DFT (r2SCAN) predicts that L21 GaNi2Ta has a mass density of 11.78 g/cc, an energy relative to competing phases of 39 meV atom⁻¹, a cohesive energy Ec of 5.36 eV per atom and a N(EF) of 0.48 per eV per atom.